First-principles data

formula & symmetry & case & method & remark & result \\
\hline
monoclinic HfO2 & P2_1/c & Ti_i defect, most stable geometry for each charge state & hybrid DFT (HSE06) & the spin is unsure; not checked against measurements & (3+/2+) triple donor level above the valence band 3.21 eV; linear pressure coefficient of ε(+3/+2) − E_VBM -13 meV/GPa; d(E_C − E_T)/dp, +3/+2 level 13 meV/GPa \\
rhombohedral ZnInGaO4 & R3m & Al_Ga defect & r2SCAN with HSE06 band edges & a further charge may be stable & stable dopant charge state q (the only one) 0.00 e \\
amorphous Al2O3 with 7.2 OH groups/nm² & - & surface O atom (bonded to H and Al, and to Si of the adsorbate; 0.1 Å below the adsorbate-free surface's top heavy atom) beside intact adsorbed Si2Cl6, at a coverage of 0.90/nm² & HSE06 ΔSCF on r2SCAN+rVV10 geometries & its lab check passed, but had no case like this; one small patch, and a learned potential made the glass; the surface is metastable, as it has a lower form; a bond of the surface opens & oxygen 1s ionisation energy referred to the adsorbate-free surface's vacuum level after calibration against a single measured line 538.73 eV; ΔE_B(O 1s) relative to the substrate line 2.74 eV \\
SiO2(101) surface in the α-cristobalite phase with a silanol number of 4.9 OH/nm² (single silanols) & - & etch step (*O)2GeF2 + H2O(g) → (*O)GeF2(OH) + *OH (H2O breaking the Ge-O back bond; once the site has reacted with 1 HF; Ge in place of the reacting Si atom), 1.63 nm² surface cell & r2SCAN+rVV10 & - & barrier ZPE correction (referenced to the adsorbed initial state) -0.11 eV; zero-point energy correction to the TS energy with respect to the isolated reactants 0.02 eV; ZPE correction to E_ads (before reaction) 0.13 eV; change in zero-point energy from the separated reactants to the product 0.11 eV \\
Cr(CO)6 adsorbed on Ru(0001), with a full layer of H in fcc hollows & - & coverage 0.99 per nm², intact & vdW-DF2 & not checked against measurements & ΔE_ads (negative means binding) -0.37 eV \\
β-Ga2O3 & C2/m & Na on Ga's site, charge -1, spin 1/2, on the Ga site with 6 O at a mean 2.00 Å, about C1 symmetry & hybrid DFT (HSE06) & - & net unpaired spin on all gallium atoms combined -0.01 electrons; net unpaired spin on all sodium atoms combined 0.00 electrons; net unpaired spin on all oxygen atoms combined 1.01 electrons \\
cubic Si & Fd-3m & As_Si at the (111) CTB, in the q = +1 charge state & r2SCAN (VASP) & - & net atomic charge of As from Bader analysis, site nearest the fault plane -1.1 e; minimum As–Si separation for the site nearest the fault plane 2.423 Å; distance of the As atom from its nominal position when occupying the site nearest the fault plane 0.00 Å; QTAIM charge of As at a site remote from the fault -1.1 e; smallest arsenic–silicon separation well away from the fault 2.423 Å; off-center displacement of As far from the fault 0.00 Å \\
the reaction COOH* → CO2* + H* on Mo(321) & - & - & rev-vdW-DF2 & not checked against measurements & surface reaction energy ΔE, each adsorbate in its own cell -1.23 eV \\